First-principles data

r2SCAN run on substitutional H on the O site in an a-HfO₂/a-SiO₂ stack between TiN(001) electrodes with an excess of 1.7 O per nm², 10.9 Å from the electrode's outer plane at interface 1 (with the amorphous HfO2) and 1.3 Å from the boundary between the oxides, in the amorphous HfO2, at a site bonded to 3 Hf, 8.6×10¹³ per cm² (remark: one site in one model; includes a wider rearrangement of the stack; a lone defect's would differ; not checked against measurements) finished: formation energy at the Fermi energy of the electrode, using H₂ and O₂ molecules as chemical potential references = 6.09 eV
r2SCAN run on F_i in an a-ZrO₂ stack between TiN(001) electrodes with 5.2 O/nm² in excess, 2.4 Å from the outermost atomic plane of the electrode at interface 1, 8.6×10¹³ cm⁻² (remark: one site in one model; only metastable here; includes a wider rearrangement of the stack; not checked against measurements) finished: formation energy with the electron reservoir at the electrode Fermi level and F₂ molecules as the atomic reservoir = -2.12 eV
HSE06 run on La replacing Al in the TiN(001) / a-Al₂O₃ / TiN(001) stack with 5.2 O atoms per nm² in excess, in a-Al₂O₃, 6.3 Å from the outermost atomic plane of the electrode at interface 1, coordinated by 6 O, 8.6×10¹³ cm⁻² (remark: one site in one model; includes a wider rearrangement of the stack; a hybrid's energy for a metal is a doubtful reference; not checked against measurements) finished: formation energy at the electrode's Fermi level (against double hcp La and fcc Al) = 1.67 eV
HSE06 run on Y-substituted Al site in an a-Al₂O₃ stack with Mo(110) electrodes on both sides and 6.2 more O per square nanometre, in a-Al₂O₃, 8.5 Å from the outermost atomic plane of the electrode at interface 2, coordinated by 4 O, 8.9×10¹³ cm⁻² (remark: one site in one model; the defect moves or rebonds away from this site; includes a wider rearrangement of the stack; a hybrid's energy for a metal is a doubtful reference; not checked against measurements) finished: formation energy at the electrode's Fermi level (against hcp Y and fcc Al) = 0.03 eV